Relaxed structures from a DFT study of a regular O atom near the interface of SiO2 on Si(110)

They can include metastable forms and reference structures, such as a clean host or a free molecule. Learned potentials proposed many of the starting structures, and made any amorphous part.

A reaction's end (H7O73Si152, charge +1), relaxed in r2SCAN:
232
Lattice="10.8886 0 0 0 11.5491 0 -0.1241 0.8352 31.0585" pbc="T T T"
Si 1.54 4.11 0.512
Si 1.512 0.319 0.587
Si 8.134 2.469 0.624
Si 8.003 6.155 0.629
Si 2.879 6.056 0.667
Si 1.432 7.895 0.652
Si 2.715 9.861 0.693
Si 2.909 2.204 0.753
Si 6.662 4.256 0.837
Si 8.132 9.903 0.791
Si 6.682 8.061 0.854
Si 6.446 11.483 0.869
H 7.054 1.402 1.089
Si 0.082 4.156 2.439
Si 0.048 0.294 2.481
Si 9.59 2.228 2.478
Si 9.533 6.056 2.457
Si 0.015 7.965 2.55
Si 9.563 9.918 2.63
Si 4.065 6.034 2.694
Si 3.931 9.829 2.714
Si 5.25 0.201 2.817
Si 4.038 2.212 2.778
Si 5.408 4.115 2.784
Si 5.382 7.985 2.776
Si 8.181 2.202 4.442
Si 1.3 0.286 4.514
Si 1.305 4.139 4.492
Si 8.195 6.048 4.46
Si 1.287 7.954 4.549
Si 6.819 0.263 4.559
Si 2.644 2.212 4.626
Si 6.841 4.13 4.598
Si 2.668 6.052 4.57
Si 6.829 7.97 4.599
Si 2.613 9.883 4.614
Si 8.183 9.896 4.553
Si 9.498 2.194 6.417
Si 10.848 4.126 6.43
Si 9.492 6.047 6.438
Si 5.429 0.278 6.475
Si 10.855 0.276 6.457
Si 4.064 2.204 6.499
Si 5.437 4.124 6.494
Si 4.067 6.047 6.47
Si 5.431 7.972 6.498
Si 10.848 7.962 6.485
Si 4.06 9.898 6.48
Si 9.507 9.897 6.492
Si 1.346 0.274 8.38
Si 6.776 0.273 8.403
Si 2.703 2.2 8.412
Si 8.135 2.198 8.354
Si 1.338 4.122 8.358
Si 6.777 4.122 8.417
Si 2.705 6.045 8.391
Si 8.13 6.049 8.368
Si 1.347 7.97 8.395
Si 6.774 7.974 8.428
Si 2.708 9.897 8.412
Si 8.134 9.897 8.404
Si 4.055 2.198 10.336
Si 9.506 2.195 10.276
Si -0.028 4.126 10.283
Si 5.416 4.123 10.337
Si 4.059 6.049 10.32
Si 9.504 6.053 10.284
Si -0.015 7.972 10.323
Si 4.057 9.896 10.348
Si 9.511 9.894 10.314
Si -0.021 11.82 10.306
Si 5.415 11.821 10.327
Si 5.418 7.974 10.355
Si 2.679 2.196 12.243
Si 8.141 2.193 12.201
Si 1.331 4.13 12.212
Si 6.788 4.124 12.247
Si 2.697 6.051 12.236
Si 8.146 6.053 12.212
Si 8.158 9.895 12.24
Si 1.33 11.814 12.243
Si 6.789 11.81 12.236
Si 1.335 7.975 12.265
Si 6.786 7.982 12.28
Si 2.697 9.898 12.278
Si 4.07 2.181 14.136
Si 9.52 2.19 14.104
Si -0.028 4.121 14.134
Si 4.084 6.066 14.141
Si 9.5 6.058 14.131
Si 5.412 4.111 14.162
Si -0.021 7.974 14.201
Si 5.416 7.993 14.214
Si 4.038 9.902 14.229
Si 9.499 9.889 14.177
Si -0.024 11.814 14.173
Si 5.419 11.82 14.153
Si 8.207 2.197 16.035
Si 1.458 4.103 15.964
Si 8.072 6.05 15.997
Si 2.715 6.063 16.036
Si 2.77 2.162 16.078
Si 6.783 4.092 16.071
Si 8.078 9.904 16.06
Si 1.323 11.846 16.115
Si 6.782 11.852 16.065
Si 1.302 7.965 16.167
Si 6.706 7.987 16.195
Si 2.67 9.896 16.183
Si 9.5 5.938 17.818
Si 9.632 2.325 17.937
Si 0.17 4.19 17.865
Si 4.116 2.18 18.026
Si 5.451 4.109 18.03
Si 4.028 5.984 17.977
Si 10.683 7.959 18.017
Si 9.419 9.957 17.963
Si 5.454 11.796 18.011
Si -0.05 11.818 18.053
Si 5.284 7.937 18.16
Si 3.99 9.972 18.17
O 8.58 2.758 19.137
O 8.585 5.515 19.134
H 3.204 2.189 19.21
O 0.996 4.335 19.301
O 3.083 5.954 19.324
O 6.431 11.707 19.336
O 6.365 4.134 19.412
O 8.531 10.079 19.354
O 0.857 11.606 19.413
O 6.098 7.667 19.588
O 3.125 10.277 19.555
Si 7.954 4.139 19.719
Si 1.897 5.331 20.217
Si 0.277 7.92 20.306
Si 7.434 10.842 20.258
Si 1.765 10.657 20.367
O 1.025 6.559 20.804
O 1.053 9.266 20.778
H 9.838 7.943 20.947
Si 6.109 8.181 21.115
O 6.662 9.702 21.11
O 8.307 4.121 21.272
O 8.101 11.883 21.3
O 2.502 4.507 21.456
O 1.964 11.461 21.746
O 4.623 8.218 21.778
O 6.977 7.199 22.091
O 3.116 2.1 22.382
O 4.963 3.989 22.358
Si 3.368 3.692 22.518
Si 8.746 4.602 22.728
Si 7.714 0.837 22.787
O 6.62 2.017 22.782
O 9.197 6.166 22.803
Si 2.1 0.979 22.948
O 9.989 3.73 23.255
Si 8.101 7.269 23.272
O 0.727 1.693 23.433
Si 6.098 3.419 23.378
Si 4.444 8.338 23.383
O 8.417 8.862 23.447
O 9.045 1.284 23.56
O 7.386 4.377 23.603
O 7.031 11.173 23.577
O 3.192 9.266 23.761
Si 10.227 2.293 23.964
O 4.136 6.862 23.999
O 5.813 8.937 24.027
O 2.947 4.067 24.05
Si 7.228 9.714 24.189
O 2.695 11.774 24.259
H 0.383 9.208 24.454
O 0.78 10.063 24.63
Si 2.38 10.26 24.749
O 5.357 3.276 24.826
O 7.825 6.843 24.836
Si 3.91 3.808 25.333
Si 3.625 6.699 25.529
O 10.138 2.527 25.579
O 2.02 6.962 25.627
O 7.585 9.917 25.757
O 10.297 7.146 25.901
O 9.07 4.876 26.134
O 4.016 5.236 26.103
Si 8.817 6.472 26.06
H 6.679 0.718 26.262
O 3.269 2.693 26.3
O 2.857 10.017 26.288
O 4.383 7.846 26.371
Si 9.476 3.433 26.738
Si 0.817 7.029 26.698
Si 6.765 10.897 26.766
O 5.3 10.292 26.98
Si 4.07 9.278 27.056
O 8.141 2.795 27.425
O 8.15 7.034 27.422
O 1.383 1.297 27.564
Si 2.651 2.279 27.714
O 0.894 5.742 27.652
O 1.014 8.286 27.683
O 10.478 3.576 28.01
O 7.476 10.891 28.224
O 9.872 12.031 28.325
O 2.181 3.613 28.517
O 9.681 9.424 28.49
O 3.744 1.483 28.618
Si 0.803 4.458 28.598
O 3.856 8.893 28.624
Si 0.547 12.114 28.731
Si 7.46 3.361 28.771
O 7.429 4.958 28.77
Si 7.442 6.566 28.781
Si 0.355 9.17 28.839
O 5.938 2.854 28.862
O 5.928 7.14 28.871
O 1.111 10.605 28.918
Si 8.935 10.813 28.853
Si 4.774 8.003 29.617
Si 4.806 2.061 29.675
O 8.281 2.88 30.126
O 0.553 4.87 30.149
O 8.323 7.027 30.081
O 0.669 1.327 30.162
O 0.458 8.5 30.309
O 3.798 7.002 30.441
O 5.548 0.871 30.503
O 8.862 10.915 30.469
O 5.532 9.021 30.626
H 3.564 10.696 30.635
O 4.046 3.017 30.729
H 5.622 5.038 30.733

A reaction's end (H7O73Si152, charge +1), relaxed in r2SCAN:
232
Lattice="10.8886 0 0 0 11.5491 0 -0.1241 0.8352 31.0585" pbc="T T T"
Si 1.534 4.104 0.508
Si 1.525 0.308 0.592
Si 8.145 1.863 0.617
Si 7.992 6.204 0.62
Si 1.435 7.902 0.648
Si 2.911 2.203 0.748
Si 2.869 6.057 0.683
Si 2.738 9.862 0.681
Si 6.581 0.158 0.836
Si 6.672 8.105 0.839
Si 8.103 9.945 0.804
Si 6.483 4.441 0.881
H 7.584 3.331 0.992
Si 0.051 4.119 2.412
Si 0.087 0.248 2.51
Si 9.605 2.149 2.481
Si 9.52 6.034 2.453
Si 0.011 7.946 2.543
Si 9.562 9.899 2.626
Si 4.024 6.087 2.724
Si 3.984 9.893 2.685
Si 5.338 0.263 2.782
Si 4.027 2.208 2.781
Si 5.326 4.15 2.84
Si 5.383 8.012 2.769
Si 8.188 2.186 4.441
Si 1.321 0.268 4.537
Si 1.284 4.129 4.476
Si 8.191 6.05 4.458
Si 1.288 7.972 4.543
Si 6.824 0.264 4.58
Si 2.637 2.209 4.629
Si 6.848 4.127 4.59
Si 2.636 6.055 4.591
Si 6.83 7.976 4.595
Si 2.653 9.887 4.593
Si 8.191 9.897 4.557
Si 9.501 2.196 6.418
Si 10.848 4.127 6.427
Si 9.498 6.052 6.432
Si 5.428 0.274 6.484
Si 10.856 0.274 6.464
Si 4.064 2.203 6.498
Si 5.442 4.119 6.49
Si 4.065 6.04 6.471
Si 5.434 7.965 6.496
Si 10.852 7.974 6.483
Si 4.067 9.891 6.48
Si 9.504 9.9 6.5
Si 1.348 0.273 8.384
Si 6.775 0.273 8.41
Si 2.705 2.201 8.412
Si 8.137 2.196 8.355
Si 1.34 4.123 8.356
Si 6.782 4.122 8.415
Si 2.709 6.043 8.395
Si 8.136 6.05 8.365
Si 1.35 7.969 8.394
Si 6.775 7.97 8.427
Si 2.71 9.896 8.409
Si 8.132 9.897 8.409
Si 4.057 2.198 10.336
Si 9.508 2.194 10.277
Si -0.025 4.125 10.281
Si 5.419 4.122 10.335
Si 4.061 6.048 10.323
Si 9.507 6.051 10.283
Si -0.013 7.971 10.322
Si 4.059 9.895 10.347
Si 9.513 9.892 10.316
Si -0.019 11.818 10.308
Si 5.415 11.821 10.331
Si 5.42 7.973 10.355
Si 2.68 2.196 12.243
Si 8.143 2.192 12.202
Si 1.332 4.129 12.211
Si 6.79 4.123 12.246
Si 2.699 6.05 12.238
Si 8.148 6.052 12.21
Si 8.16 9.893 12.241
Si 1.332 11.813 12.245
Si 6.791 11.809 12.238
Si 1.337 7.974 12.265
Si 6.788 7.982 12.28
Si 2.699 9.897 12.277
Si 4.072 2.18 14.136
Si 9.521 2.189 14.105
Si -0.026 4.121 14.132
Si 4.085 6.065 14.142
Si 9.502 6.057 14.129
Si 5.413 4.11 14.161
Si -0.02 7.973 14.201
Si 5.418 7.992 14.214
Si 4.04 9.901 14.228
Si 9.501 9.889 14.178
Si -0.021 11.813 14.174
Si 5.42 11.819 14.154
Si 8.209 2.196 16.036
Si 1.46 4.102 15.962
Si 8.073 6.049 15.994
Si 2.717 6.062 16.036
Si 2.771 2.161 16.078
Si 6.784 4.092 16.07
Si 8.08 9.903 16.061
Si 1.325 11.845 16.117
Si 6.784 11.851 16.066
Si 1.304 7.964 16.166
Si 6.708 7.986 16.196
Si 2.672 9.896 16.182
Si 9.502 5.938 17.815
Si 9.633 2.325 17.938
Si 0.17 4.188 17.861
Si 4.118 2.178 18.025
Si 5.452 4.108 18.028
Si 4.029 5.983 17.977
Si 10.685 7.958 18.017
Si 9.421 9.956 17.965
Si 5.457 11.794 18.011
Si -0.049 11.817 18.055
Si 5.285 7.936 18.16
Si 3.992 9.971 18.169
O 8.584 2.76 19.14
O 8.586 5.516 19.13
H 3.209 2.182 19.211
O 0.997 4.333 19.297
O 3.084 5.953 19.323
O 6.434 11.707 19.335
O 6.367 4.133 19.41
O 8.532 10.076 19.355
O 0.859 11.603 19.415
O 6.097 7.667 19.59
O 3.128 10.276 19.553
Si 7.955 4.141 19.718
Si 1.897 5.327 20.214
Si 0.278 7.917 20.306
Si 7.436 10.841 20.258
Si 1.768 10.654 20.368
O 1.024 6.554 20.803
O 1.058 9.261 20.776
H 9.838 7.943 20.946
Si 6.106 8.184 21.116
O 6.66 9.703 21.11
O 8.306 4.13 21.271
O 8.104 11.88 21.3
O 2.503 4.497 21.448
O 1.968 11.455 21.748
O 4.62 8.222 21.777
O 6.973 7.203 22.095
O 3.125 2.093 22.382
O 4.964 3.989 22.353
Si 3.37 3.686 22.513
Si 8.746 4.606 22.728
Si 7.716 0.838 22.786
O 6.623 2.019 22.777
O 9.193 6.171 22.809
Si 2.104 0.975 22.948
O 9.991 3.733 23.249
Si 8.094 7.272 23.277
O 0.731 1.695 23.423
Si 6.099 3.419 23.374
Si 4.438 8.339 23.382
O 8.409 8.865 23.458
O 9.049 1.287 23.555
O 7.387 4.377 23.603
O 7.032 11.178 23.581
O 3.181 9.262 23.761
Si 10.232 2.295 23.955
O 2.945 4.064 24.042
O 4.133 6.861 23.994
O 5.802 8.945 24.03
Si 7.218 9.719 24.197
O 2.693 11.77 24.263
H 0.379 9.211 24.459
O 0.777 10.063 24.644
O 5.355 3.276 24.821
O 7.814 6.843 24.84
Si 2.378 10.257 24.755
Si 3.906 3.804 25.326
Si 3.62 6.695 25.523
O 10.147 2.529 25.57
O 2.017 6.972 25.622
O 7.565 9.923 25.767
O 10.292 7.149 25.894
O 9.074 4.877 26.124
O 4.005 5.231 26.097
Si 8.814 6.471 26.057
H 6.619 0.707 26.268
O 3.267 2.686 26.29
O 2.864 10.01 26.291
O 4.386 7.835 26.368
Si 9.484 3.435 26.728
Si 0.811 7.036 26.691
Si 6.744 10.894 26.785
O 5.299 10.259 27.04
Si 4.061 9.255 27.07
O 8.146 2.798 27.411
O 8.149 7.027 27.423
O 1.391 1.299 27.576
O 0.898 5.748 27.643
Si 2.662 2.281 27.712
O 0.998 8.294 27.677
O 10.487 3.58 27.998
O 7.478 10.918 28.231
O 9.874 12.04 28.333
O 2.19 3.62 28.505
O 9.671 9.435 28.502
O 3.763 1.491 28.609
Si 0.811 4.462 28.587
O 3.822 8.839 28.629
Si 0.55 12.119 28.739
Si 7.487 3.352 28.774
O 7.431 4.95 28.778
Si 7.444 6.555 28.781
Si 0.348 9.177 28.84
O 5.972 2.837 28.903
O 5.929 7.123 28.885
O 1.11 10.607 28.919
Si 8.932 10.829 28.867
Si 4.774 7.992 29.627
Si 4.814 2.048 29.69
O 8.362 2.895 30.096
O 0.567 4.88 30.136
O 8.325 7.016 30.082
O 0.664 1.325 30.176
O 0.458 8.505 30.308
O 5.513 0.861 30.542
O 3.845 6.981 30.497
O 8.857 10.933 30.481
O 5.533 9.039 30.602
H 3.56 10.682 30.603
O 4.035 3.032 30.713
H 5.644 4.904 30.707

A reaction's end (H7O73Si152, charge +1), relaxed in r2SCAN:
232
Lattice="10.8886 0 0 0 11.5491 0 -0.1241 0.8352 31.0585" pbc="T T T"
Si 1.514 4.104 0.533
Si 1.492 0.323 0.618
Si 7.979 6.095 0.635
Si 2.862 6.05 0.678
Si 1.431 7.903 0.662
Si 2.719 9.874 0.691
Si 6.617 0.172 0.841
Si 7.9 2.145 0.759
Si 2.894 2.208 0.776
Si 6.679 4.146 0.822
Si 8.081 9.909 0.807
Si 6.679 8.03 0.856
Si 0.037 4.129 2.44
Si 0.022 0.282 2.505
Si 9.534 2.199 2.485
Si 9.521 6.045 2.456
Si 0.004 7.957 2.551
Si 9.543 9.9 2.627
Si 4.071 6.037 2.692
Si 3.988 9.884 2.684
Si 5.343 0.251 2.775
Si 4.048 2.207 2.79
Si 5.409 4.112 2.773
Si 5.38 7.993 2.775
Si 1.301 0.279 4.519
Si 8.176 2.193 4.478
Si 1.292 4.126 4.484
Si 8.188 6.044 4.462
Si 1.305 7.961 4.532
Si 6.817 0.264 4.586
Si 2.641 2.205 4.626
Si 6.835 4.124 4.597
Si 2.663 6.039 4.56
Si 6.824 7.969 4.601
Si 2.642 9.894 4.582
Si 8.182 9.894 4.562
Si 9.506 2.194 6.435
Si 10.851 4.126 6.433
Si 9.498 6.05 6.433
Si 5.424 0.273 6.489
Si 10.857 0.271 6.464
Si 4.06 2.201 6.502
Si 5.433 4.121 6.493
Si 4.06 6.041 6.466
Si 5.426 7.967 6.497
Si 10.861 7.965 6.474
Si 4.057 9.895 6.476
Si 9.509 9.893 6.496
Si 1.347 0.271 8.385
Si 6.776 0.27 8.411
Si 2.702 2.199 8.415
Si 8.135 2.196 8.363
Si 1.339 4.122 8.362
Si 6.779 4.122 8.414
Si 2.706 6.044 8.392
Si 8.134 6.05 8.365
Si 1.347 7.968 8.394
Si 6.772 7.971 8.426
Si 2.708 9.894 8.41
Si 8.135 9.893 8.407
Si 4.057 2.197 10.337
Si 9.506 2.194 10.283
Si -0.028 4.125 10.285
Si 5.418 4.122 10.335
Si 4.061 6.047 10.321
Si 9.503 6.052 10.285
Si -0.015 7.97 10.323
Si 4.058 9.894 10.347
Si 9.511 9.892 10.317
Si -0.021 11.818 10.309
Si 5.416 11.819 10.333
Si 5.42 7.973 10.356
Si 2.68 2.196 12.244
Si 8.142 2.192 12.207
Si 1.331 4.129 12.214
Si 6.79 4.124 12.247
Si 2.698 6.05 12.236
Si 8.147 6.052 12.213
Si 8.159 9.894 12.243
Si 1.331 11.813 12.245
Si 6.79 11.809 12.242
Si 1.337 7.974 12.265
Si 6.787 7.982 12.281
Si 2.698 9.897 12.278
Si 4.071 2.18 14.137
Si 9.52 2.189 14.11
Si -0.027 4.121 14.136
Si 4.085 6.066 14.141
Si 9.502 6.058 14.132
Si 5.413 4.111 14.161
Si -0.02 7.974 14.201
Si 5.418 7.992 14.214
Si 4.04 9.902 14.23
Si 9.5 9.889 14.18
Si -0.022 11.813 14.175
Si 5.42 11.819 14.158
Si 8.207 2.196 16.041
Si 1.46 4.104 15.966
Si 2.717 6.063 16.037
Si 8.074 6.05 15.999
Si 2.771 2.162 16.08
Si 6.785 4.093 16.069
Si 8.079 9.904 16.063
Si 1.325 11.846 16.118
Si 6.78 11.851 16.073
Si 1.305 7.966 16.166
Si 6.708 7.987 16.195
Si 2.673 9.898 16.185
Si 9.503 5.939 17.82
Si 9.633 2.327 17.942
Si 0.172 4.19 17.866
Si 4.117 2.18 18.028
Si 5.453 4.109 18.025
Si 4.031 5.985 17.975
Si 10.686 7.961 18.016
Si 9.42 9.959 17.965
Si 5.455 11.796 18.022
Si -0.05 11.819 18.053
Si 5.287 7.938 18.158
Si 3.99 9.97 18.175
O 8.591 5.517 19.14
H 3.208 2.189 19.214
O 8.589 2.76 19.151
O 0.998 4.335 19.304
O 3.088 5.954 19.325
O 6.435 11.714 19.348
O 6.367 4.134 19.408
O 8.536 10.082 19.36
O 0.854 11.602 19.418
O 6.105 7.67 19.587
O 3.116 10.26 19.562
Si 7.953 4.142 19.719
Si 1.902 5.33 20.215
Si 0.275 7.914 20.304
Si 7.439 10.845 20.263
Si 1.758 10.649 20.369
O 1.032 6.559 20.806
O 1.034 9.267 20.8
H 9.833 7.928 20.942
Si 6.117 8.182 21.112
O 6.664 9.705 21.115
O 8.287 4.13 21.278
O 8.113 11.877 21.313
O 2.51 4.504 21.453
O 4.634 8.209 21.782
O 1.951 11.449 21.756
O 6.992 7.203 22.086
O 3.124 2.095 22.376
O 4.971 3.984 22.363
Si 3.375 3.689 22.514
Si 8.743 4.604 22.729
Si 7.721 0.832 22.797
O 6.63 2.014 22.791
O 9.203 6.163 22.813
Si 2.109 0.978 22.946
O 9.989 3.725 23.242
Si 8.109 7.274 23.27
O 0.732 1.687 23.43
Si 6.104 3.415 23.385
Si 4.455 8.332 23.386
O 8.43 8.868 23.447
O 9.052 1.277 23.581
O 7.393 4.371 23.62
O 7.035 11.171 23.589
O 3.216 9.281 23.757
H 0.379 9.629 23.944
Si 10.236 2.296 23.956
O 2.949 4.057 24.046
O 4.131 6.86 24.004
O 5.826 8.924 24.033
Si 7.235 9.709 24.197
O 2.69 11.764 24.256
O 5.358 3.266 24.832
O 7.814 6.851 24.832
O 0.811 9.908 24.754
Si 2.394 10.248 24.762
Si 3.908 3.8 25.331
Si 3.617 6.69 25.533
O 10.166 2.551 25.575
O 2.014 6.932 25.636
O 7.592 9.911 25.764
O 10.278 7.164 25.905
O 9.066 4.893 26.137
O 4.022 5.226 26.1
Si 8.806 6.495 26.06
O 3.26 2.684 26.295
O 2.866 10.034 26.302
H 6.663 12.249 26.266
O 4.368 7.841 26.375
Si 9.485 3.454 26.718
Si 0.8 7.05 26.686
Si 6.764 10.882 26.776
O 5.308 10.265 26.997
Si 4.064 9.269 27.07
O 8.127 2.795 27.372
O 8.123 7.044 27.419
O 1.369 1.31 27.59
O 0.83 5.752 27.645
Si 2.647 2.288 27.716
O 1.024 8.292 27.685
O 10.433 3.573 28.046
O 7.479 10.895 28.231
O 9.851 12.057 28.375
O 2.161 3.635 28.486
O 9.691 9.435 28.482
O 3.747 1.499 28.615
Si 0.785 4.476 28.599
O 3.837 8.883 28.633
Si 7.412 3.387 28.676
O 7.413 4.963 28.744
Si 7.421 6.582 28.781
Si 0.363 9.173 28.843
Si 0.541 12.121 28.756
O 5.95 2.835 28.914
O 5.901 7.126 28.869
O 1.106 10.617 28.929
Si 8.929 10.803 28.879
Si 4.747 7.986 29.63
Si 4.785 2.044 29.717
H 9.262 2.543 29.833
O 8.369 2.88 30.043
O 8.306 7.007 30.08
O 0.612 1.351 30.189
O 0.536 4.854 30.155
O 0.464 8.506 30.31
O 3.766 6.976 30.434
O 8.853 10.897 30.487
O 5.52 0.877 30.553
O 5.511 8.991 30.638
H 3.531 10.715 30.603
O 3.999 3.035 30.713
H 5.603 4.991 30.745

A reaction's end (H7O73Si152, charge +1), relaxed in r2SCAN:
232
Lattice="10.8886 0 0 0 11.5491 0 -0.1241 0.8352 31.0585" pbc="T T T"
Si 7.679 2.153 0.39
Si 1.544 4.097 0.489
Si 1.512 0.315 0.569
Si 7.985 6.074 0.599
Si 2.922 2.195 0.721
Si 2.872 6.057 0.657
Si 1.431 7.9 0.657
Si 2.725 9.861 0.685
Si 6.571 0.128 0.766
Si 6.63 4.186 0.84
Si 6.697 8.024 0.847
Si 8.089 9.907 0.789
H 8.976 2.085 1.324
Si 0.118 4.181 2.447
Si 9.522 6.045 2.439
Si 0.101 0.238 2.516
Si 0.006 7.96 2.545
Si 9.543 9.907 2.622
Si 5.343 0.238 2.735
Si 4.069 6.034 2.687
Si 3.996 9.865 2.677
Si 4.045 2.192 2.761
Si 9.762 2.212 2.771
Si 5.39 4.104 2.79
Si 5.397 7.978 2.769
Si 1.343 0.258 4.547
Si 8.161 2.191 4.526
Si 1.332 4.136 4.511
Si 8.203 6.042 4.455
Si 1.304 7.959 4.534
Si 6.818 0.246 4.557
Si 2.663 2.199 4.617
Si 6.836 4.134 4.6
Si 2.684 6.056 4.569
Si 6.835 7.963 4.599
Si 2.672 9.871 4.589
Si 8.194 9.889 4.561
Si -0.025 4.127 6.44
Si 9.506 6.047 6.431
Si -0.019 0.26 6.47
Si 5.437 0.27 6.476
Si 4.075 2.199 6.497
Si 9.524 2.19 6.464
Si 5.444 4.122 6.5
Si 4.076 6.046 6.475
Si -0.021 7.963 6.477
Si 5.45 7.964 6.505
Si 4.077 9.886 6.483
Si 9.514 9.889 6.499
Si 1.358 0.267 8.391
Si 6.784 0.266 8.405
Si 2.712 2.196 8.41
Si 8.141 2.193 8.381
Si 1.35 4.121 8.368
Si 6.788 4.121 8.421
Si 2.715 6.044 8.395
Si 8.146 6.046 8.367
Si 1.355 7.966 8.396
Si 6.787 7.968 8.434
Si 2.719 9.89 8.412
Si 8.144 9.892 8.412
Si 4.063 2.195 10.335
Si 9.516 2.192 10.295
Si -0.019 4.123 10.29
Si 5.423 4.121 10.338
Si 4.067 6.046 10.324
Si 9.512 6.05 10.287
Si -0.008 7.969 10.325
Si 4.065 9.891 10.349
Si 9.519 9.891 10.322
Si -0.013 11.815 10.313
Si 5.422 11.817 10.327
Si 5.428 7.971 10.359
Si 2.685 2.194 12.242
Si 8.145 2.191 12.213
Si 1.337 4.128 12.218
Si 6.792 4.123 12.249
Si 2.702 6.05 12.238
Si 8.151 6.051 12.213
Si 8.162 9.893 12.245
Si 1.337 11.812 12.248
Si 6.793 11.807 12.238
Si 1.341 7.973 12.267
Si 6.791 7.98 12.284
Si 2.704 9.895 12.278
Si 4.073 2.179 14.137
Si 9.523 2.189 14.113
Si -0.025 4.12 14.137
Si 4.086 6.066 14.143
Si 9.504 6.056 14.132
Si 5.413 4.11 14.161
Si -0.019 7.974 14.202
Si 5.42 7.991 14.217
Si 4.042 9.9 14.23
Si 9.501 9.889 14.181
Si -0.021 11.812 14.175
Si 5.421 11.818 14.154
Si 8.209 2.197 16.043
Si 1.457 4.103 15.968
Si 8.076 6.048 15.998
Si 2.711 6.063 16.035
Si 2.767 2.161 16.076
Si 6.784 4.092 16.067
Si 8.081 9.904 16.064
Si 1.321 11.845 16.118
Si 6.784 11.852 16.066
Si 1.3 7.966 16.169
Si 6.711 7.985 16.196
Si 2.669 9.897 16.18
Si 9.501 5.937 17.823
Si 9.63 2.328 17.949
Si 0.171 4.19 17.872
Si 4.113 2.178 18.021
Si 5.444 4.108 18.017
Si 4.024 5.985 17.972
Si 10.681 7.96 18.021
Si 9.415 9.958 17.973
Si 5.454 11.797 18.008
Si -0.052 11.818 18.056
Si 5.282 7.936 18.154
Si 3.993 9.971 18.162
O 8.582 5.517 19.136
H 3.205 2.186 19.208
O 8.585 2.764 19.152
O 1 4.334 19.306
O 3.083 5.957 19.32
O 6.431 11.714 19.333
O 6.357 4.133 19.398
O 8.524 10.081 19.362
O 0.863 11.604 19.41
O 3.129 10.271 19.546
O 6.086 7.668 19.587
Si 7.941 4.144 19.72
Si 1.901 5.332 20.219
Si 0.28 7.921 20.309
Si 7.424 10.845 20.262
Si 1.772 10.655 20.362
O 1.027 6.559 20.806
O 1.059 9.266 20.775
H 9.839 7.946 20.949
Si 6.093 8.184 21.113
O 6.639 9.708 21.106
O 8.255 4.138 21.28
O 8.087 11.883 21.309
O 2.514 4.511 21.456
O 1.983 11.462 21.734
O 4.611 8.21 21.783
O 6.971 7.202 22.079
O 3.13 2.103 22.376
O 4.969 3.999 22.377
Si 3.374 3.695 22.523
Si 8.732 4.605 22.728
Si 7.709 0.838 22.798
O 6.614 2.018 22.8
O 9.187 6.168 22.8
Si 2.108 0.983 22.934
O 9.988 3.728 23.212
Si 8.095 7.279 23.257
O 0.73 1.698 23.398
Si 6.096 3.419 23.402
Si 4.436 8.335 23.389
O 8.412 8.873 23.425
O 9.047 1.287 23.559
O 7.391 4.369 23.632
O 7.028 11.177 23.594
O 3.187 9.267 23.767
Si 10.235 2.301 23.935
O 4.127 6.862 24.012
O 5.809 8.934 24.024
O 2.938 4.06 24.053
Si 7.224 9.71 24.188
O 2.689 11.778 24.251
H 0.35 9.22 24.533
O 0.765 10.083 24.594
Si 2.364 10.267 24.741
O 5.343 3.271 24.844
O 7.814 6.869 24.823
Si 3.89 3.798 25.344
O 10.165 2.561 25.547
Si 3.605 6.692 25.538
O 1.998 6.941 25.626
O 7.589 9.891 25.757
O 10.285 7.207 25.898
Si 8.814 6.508 26.043
O 9.105 4.918 26.088
O 3.996 5.228 26.111
O 3.235 2.679 26.3
O 2.823 10.021 26.284
H 6.734 12.247 26.306
O 4.343 7.845 26.39
Si 9.457 3.46 26.683
Si 0.799 7.032 26.698
Si 6.767 10.863 26.774
O 5.277 10.302 26.92
Si 4.045 9.294 27.049
O 8.068 2.828 27.259
O 8.137 7.043 27.408
O 1.289 1.303 27.54
O 0.825 5.736 27.643
Si 2.577 2.26 27.695
O 1.038 8.275 27.694
O 10.396 3.58 28.009
O 7.444 10.793 28.249
O 9.812 11.999 28.337
O 2.113 3.601 28.49
O 9.683 9.384 28.48
O 3.623 1.423 28.618
Si 7.316 3.36 28.579
Si 0.738 4.45 28.588
O 7.207 4.954 28.592
O 3.848 8.953 28.628
O 5.821 2.774 28.693
Si 7.375 6.546 28.727
Si 0.491 12.107 28.726
O 5.903 7.205 28.845
Si 0.359 9.161 28.838
O 1.087 10.609 28.909
Si 8.911 10.753 28.867
Si 4.746 2 29.613
Si 4.749 8.04 29.615
O 8.138 2.907 29.927
O 8.283 6.888 30.046
O 0.528 4.863 30.147
O 0.626 1.315 30.165
O 0.465 8.5 30.312
O 3.765 7.022 30.414
O 5.501 0.841 30.461
O 8.868 10.838 30.481
H 3.541 10.69 30.602
O 4.035 3.004 30.671
O 5.507 9.018 30.656
H 5.546 5.084 30.766
